Computed values

When polar o-phase (Pca21) HfO$_2$ containing uncompensated O vacancies at a site concentration of 1.56% (Hf$_{32}$O$_{63}$ cell, single-domain (001) film at 0% equibiaxial strain, index 1 for the long axis and 3 for the direction of polarization with respect to fluorite) is calculated with r2SCAN+rVV10 (remark: not checked against measurements), the effective d$_{33}$ of a film clamped by its substrate, along the film normal is -3.87 pm/V.
When wz-GaN:Zn,Zr with 16.7% Zn and 16.7% Zr as percentages of all cation sites ((0001) growth plane, -2% biaxial strain, one quasi-random Ga$_{32}$Zn$_8$Zr$_8$N$_{48}$ simulation cell, free of domain walls) is calculated with r2SCAN+rVV10 (remark: this method missed its lab check), the effective d$_{33}$ of a film clamped by its substrate, along the film normal is 3.93 pm/V.
When wz-AlN:Mg,Si with 8.33% Mg and 8.33% Si as percentages of all cation sites ((0001) growth plane, -2% biaxial strain, one quasi-random Al$_{40}$Mg$_4$Si$_4$N$_{48}$ simulation cell, free of domain walls) is calculated with r²SCAN (remark: the same calculation in r2SCAN+rVV10 missed its lab check), the effective d$_{33}$ of a film clamped by its substrate, along the film normal is 2.62 pm/V.
We ran r2SCAN+rVV10 on polar orthorhombic (Pca21) ZrO2 with Sc on 6.25% of the cation sites and compensating vacancies on 1.56% of the O sites ((001) film at -2% biaxial strain, one quasi-random Zr30Sc2O63 cell, single domain, axis 1 the long one and 3 along the polarization as counted from fluorite) (remark: not checked against measurements; functionals disagree widely) and found that its effective d$_{33}$ of a film clamped by its substrate, along the film normal is -1.85 pm/V.
We ran GGA-PBEsol on wurtzite AlN with B on 16.7% of the cation sites ((0001) film at -3% biaxial strain, one quasi-random Al40B8N48 cell, single domain) (remark: the same calculation in r2SCAN+rVV10 missed its lab check; linear only in small strains; functionals disagree widely) and found that its effective d$_{33}$ of a film clamped by its substrate, along the film normal is -2.28 pm/V.
We ran LDA on wurtzite AlN alloyed with Gd at 8.33% of the cation sites ((0001) growth plane, 0% biaxial strain, one quasi-random Al$_{44}$Gd$_4$N$_{48}$ simulation cell, free of domain walls) (remark: the same calculation in r2SCAN+rVV10 missed its lab check) and found that its effective d$_{33}$ of a film clamped by its substrate, along the film normal is 5.52 pm/V.
When wurtzite AlN with La on 8.33% of the cation sites ((0001) film at +1% biaxial strain, one quasi-random Al44La4N48 cell, single domain) is calculated with GGA-PBEsol (remark: the same calculation in r2SCAN+rVV10 missed its lab check), the effective d$_{33}$ of a film clamped by its substrate, along the film normal is 6.31 pm/V.
We ran GGA-PBEsol on wurtzite Al$_{0.75}$Sc$_{0.25}$N alloyed with Y at 16.7% of the cation sites ((0001) growth plane, -2% biaxial strain, one quasi-random Al$_{28}$Sc$_{12}$Y$_8$N$_{48}$ simulation cell, free of domain walls) (remark: the same calculation in r2SCAN+rVV10 missed its lab check) and found that its effective d$_{33}$ of a film clamped by its substrate, along the film normal is 10.29 pm/V.
When vacancy-compensated Ca-doped Pca2₁ HfO$_2$, Ca on 6.25% of cation sites and vacancies on 3.12% of O sites (one Hf$_{30}$Ca$_2$O$_{62}$ quasi-random supercell as a single-domain (111) film, equibiaxial strain of -2%, Voigt axes set with 1 on the long axis and 3 on the polarization vector counted from the fluorite structure) is calculated with r²SCAN (remark: not checked against measurements), the effective d$_{33}$ of a film clamped by its substrate, along the film normal is -4.31 pm/V.
We ran r2SCAN+rVV10 on wurtzite GaN alloyed with Lu at 33.3% of the cation sites ((0001) growth plane, -2% biaxial strain, one quasi-random Ga$_{32}$Lu$_{16}$N$_{48}$ simulation cell, free of domain walls) (remark: this method missed its lab check) and found that its effective d$_{33}$ of a film clamped by its substrate, along the film normal is 4.38 pm/V.
When polar orthorhombic (Pca21) HfO2 with La on 6.25% of the cation sites and compensating vacancies on 1.56% of the O sites ((001) film at -2% biaxial strain, one quasi-random Hf30La2O63 cell, single domain, axis 1 the long one and 3 along the polarization as counted from fluorite) is calculated with LDA (remark: not checked against measurements), the effective d$_{33}$ of a film clamped by its substrate, along the film normal is -2.73 pm/V.
We ran LDA on wz-AlN:Mg,Ti with 8.33% Mg and 8.33% Ti as percentages of all cation sites ((0001) growth plane, -2% biaxial strain, one quasi-random Al$_{40}$Mg$_4$Ti$_4$N$_{48}$ simulation cell, free of domain walls) (remark: the same calculation in r2SCAN+rVV10 missed its lab check) and found that its effective d$_{33}$ of a film clamped by its substrate, along the film normal is 4.31 pm/V.
When vacancy-compensated B-doped Pca2₁ Hf$_{0.5}$Zr$_{0.5}$O$_2$, B on 6.25% of cation sites and vacancies on 1.56% of O sites (zero external stress, one Hf$_{15}$Zr$_{15}$B$_2$O$_{63}$ SQS supercell, one domain, index 1 for the long axis and 3 for the polar axis, pointing along P relative to fluorite) is calculated with LDA (remark: not checked against measurements), the effective piezoelectric coefficient d33,f of a clamped film along c is -3.43 pm/V.
When polar orthorhombic (Pca21) ZrO2 with Y on 12.5% of the cation sites and compensating vacancies on 3.12% of the O sites ((111) film at +2% biaxial strain, one quasi-random Zr28Y4O62 cell, single domain, axis 1 the long one and 3 along the polarization as counted from fluorite) is calculated with r²SCAN (remark: not checked against measurements; the polar phase is strongly distorted; a more distorted form of the stress-free polar phase is lower; functionals disagree widely), the effective d$_{33}$ of a film clamped by its substrate, along the film normal is 7.46 pm/V.
We ran r2SCAN+rVV10 on vacancy-compensated Sr-doped Pca2₁ Hf$_{0.5}$Zr$_{0.5}$O$_2$, Sr on 3.12% of cation sites and vacancies on 1.56% of O sites (one Zr$_{16}$Hf$_{15}$SrO$_{63}$ quasi-random supercell as a single-domain (111) film, equibiaxial strain of -1%, Voigt axes set with 1 on the long axis and 3 on the polarization vector counted from the fluorite structure) (remark: not checked against measurements) and found that its effective d$_{33}$ of a film clamped by its substrate, along the film normal is -3.26 pm/V.
When wz-AlN:Ca,Zr with 8.33% Ca and 8.33% Zr as percentages of all cation sites ((0001) growth plane, -2% biaxial strain, one quasi-random Al$_{40}$Ca$_4$Zr$_4$N$_{48}$ simulation cell, free of domain walls) is calculated with GGA-PBEsol (remark: the same calculation in r2SCAN+rVV10 missed its lab check), the effective d$_{33}$ of a film clamped by its substrate, along the film normal is 4.34 pm/V.
We ran LDA on vacancy-compensated Ba-doped Pca2₁ ZrO$_2$, Ba on 3.12% of cation sites and vacancies on 1.56% of O sites (one Zr$_{31}$BaO$_{63}$ quasi-random supercell as a single-domain (111) film, equibiaxial strain of 0%, Voigt axes set with 1 on the long axis and 3 on the polarization vector counted from the fluorite structure) (remark: not checked against measurements) and found that its effective d$_{33}$ of a film clamped by its substrate, along the film normal is -2.46 pm/V.
When vacancy-compensated Sc-doped Pca2₁ HfO$_2$, Sc on 6.25% of cation sites and vacancies on 1.56% of O sites (one Hf$_{30}$Sc$_2$O$_{63}$ quasi-random supercell as a single-domain (111) film, equibiaxial strain of 0%, Voigt axes set with 1 on the long axis and 3 on the polarization vector counted from the fluorite structure) is calculated with r²SCAN (remark: not checked against measurements), the effective d$_{33}$ of a film clamped by its substrate, along the film normal is -1.47 pm/V.
When polar orthorhombic HfO$_2$ (space group Pca2_1) with 6.25% of the cations replaced by Y and 6.25% by Ta (one Hf$_{28}$Y$_2$Ta$_2$O$_{64}$ quasi-random supercell as a single-domain (001) film, equibiaxial strain of +2%, Voigt axes set with 1 on the long axis and 3 on the polarization vector counted from the fluorite structure) is calculated with LDA (remark: not checked against measurements), the effective d$_{33}$ of a film clamped by its substrate, along the film normal is -5.87 pm/V.
We ran GGA-PBEsol on o-Hf$_{0.5}$Zr$_{0.5}$O$_2$ (Pca2₁, polar) (one Hf$_{16}$Zr$_{16}$O$_{64}$ quasi-random supercell as a single-domain (101) film, equibiaxial strain of -3%, Voigt axes set with 1 on the long axis and 3 on the polarization vector counted from the fluorite structure) (remark: not checked against measurements) and found that its effective d$_{33}$ of a film clamped by its substrate, along the film normal is -7.07 pm/V.
We ran GGA-PBEsol on vacancy-compensated Al-doped Pca2₁ ZrO$_2$, Al on 6.25% of cation sites and vacancies on 1.56% of O sites (one Zr$_{30}$Al$_2$O$_{63}$ quasi-random supercell as a single-domain (001) film, equibiaxial strain of -2%, Voigt axes set with 1 on the long axis and 3 on the polarization vector counted from the fluorite structure) (remark: not checked against measurements; functionals disagree widely) and found that its effective d$_{33}$ of a film clamped by its substrate, along the film normal is -1.31 pm/V.
When zirconium-doped wurtzite AlN (6.25% of the cation sites) with 2.08% compensating cation vacancies ((0001) growth plane, +1% biaxial strain, one quasi-random Al$_{44}$Zr$_3$N$_{48}$ simulation cell, free of domain walls) is calculated with r²SCAN (remark: the same calculation in r2SCAN+rVV10 missed its lab check), the effective d$_{33}$ of a film clamped by its substrate, along the film normal is 7.50 pm/V.
We ran LDA on vacancy-compensated Al-doped Pca2₁ Hf$_{0.5}$Zr$_{0.5}$O$_2$, Al on 6.25% of cation sites and vacancies on 1.56% of O sites (one Hf$_{15}$Zr$_{15}$Al$_2$O$_{63}$ quasi-random supercell as a single-domain (111) film, equibiaxial strain of -1%, Voigt axes set with 1 on the long axis and 3 on the polarization vector counted from the fluorite structure) (remark: not checked against measurements) and found that its effective d$_{33}$ of a film clamped by its substrate, along the film normal is -5.76 pm/V.
When wurtzite GaN with B on 16.7% of the cation sites ((0001) film at -1% biaxial strain, one quasi-random Ga40B8N48 cell, single domain) is calculated with r²SCAN (remark: the same calculation in r2SCAN+rVV10 missed its lab check; functionals disagree widely), the effective d$_{33}$ of a film clamped by its substrate, along the film normal is -0.12 pm/V.
When polar orthorhombic (Pca21) ZrO2 with Be on 3.12% of the cation sites and compensating vacancies on 1.56% of the O sites ((001) film at -2% biaxial strain, one quasi-random Zr31BeO63 cell, single domain, axis 1 the long one and 3 along the polarization as counted from fluorite) is calculated with r2SCAN+rVV10 (remark: not checked against measurements; functionals disagree widely), the effective d$_{33}$ of a film clamped by its substrate, along the film normal is -5.85 pm/V.
When wz-AlN:Zn,Si with 8.33% Zn and 8.33% Si as percentages of all cation sites ((0001) growth plane, 0% biaxial strain, one quasi-random Al$_{40}$Zn$_4$Si$_4$N$_{48}$ simulation cell, free of domain walls) is calculated with GGA-PBEsol (remark: the same calculation in r2SCAN+rVV10 missed its lab check), the effective d$_{33}$ of a film clamped by its substrate, along the film normal is 4.20 pm/V.
When wurtzite GaN alloyed with Y at 33.3% of the cation sites ((0001) growth plane, +3% biaxial strain, one quasi-random Ga$_{32}$Y$_{16}$N$_{48}$ simulation cell, free of domain walls) is calculated with GGA-PBEsol (remark: the same calculation in r2SCAN+rVV10 missed its lab check), the effective d$_{33}$ of a film clamped by its substrate, along the film normal is 12.72 pm/V.
When wurtzite GaN alloyed with Gd at 33.3% of the cation sites ((0001) growth plane, +1% biaxial strain, one quasi-random Ga$_{32}$Gd$_{16}$N$_{48}$ simulation cell, free of domain walls) is calculated with r²SCAN (remark: the same calculation in r2SCAN+rVV10 missed its lab check), the effective d$_{33}$ of a film clamped by its substrate, along the film normal is 8.04 pm/V.
We ran GGA-PBEsol on polar orthorhombic (Pca21) Hf$_{0.5}$Zr$_{0.5}$O$_2$ with Ti on 12.5% of the cation sites (one Hf$_{14}$Zr$_{14}$Ti$_4$O$_{64}$ quasi-random supercell as a single-domain (001) film, equibiaxial strain of 0%, Voigt axes set with 1 on the long axis and 3 on the polarization vector counted from the fluorite structure) (remark: not checked against measurements) and found that its effective d$_{33}$ of a film clamped by its substrate, along the film normal is -6.03 pm/V.
We ran LDA on wurtzite Al0.67Sc0.33N with Y on 8.33% of the cation sites ((0001) film at -3% biaxial strain, one quasi-random Al28Sc16Y4N48 cell, single domain) (remark: the same calculation in r2SCAN+rVV10 missed its lab check) and found that its effective d$_{33}$ of a film clamped by its substrate, along the film normal is 8.18 pm/V.
We ran LDA on O-doped wurtzite Al$_{0.75}$Sc$_{0.25}$N with O on 6.25% of anion sites and charge-compensating vacancies on 2.08% of cation sites ((0001) growth plane, +1% biaxial strain, one quasi-random Al$_{35}$Sc$_{12}$N$_{45}$O$_3$ simulation cell, free of domain walls) (remark: the same calculation in r2SCAN+rVV10 missed its lab check) and found that its effective d$_{33}$ of a film clamped by its substrate, along the film normal is 12.27 pm/V.
When vacancy-compensated Sb-doped Pca2₁ Hf$_{0.5}$Zr$_{0.5}$O$_2$, Sb on 18.8% of cation sites and vacancies on 4.69% of O sites (zero external stress, one Hf$_{13}$Zr$_{13}$Sb$_6$O$_{61}$ SQS supercell, one domain, index 1 for the long axis and 3 for the polar axis, pointing along P relative to fluorite) is calculated with LDA (remark: not checked against measurements), the effective piezoelectric coefficient d33,f of a clamped film along c is -3.52 pm/V.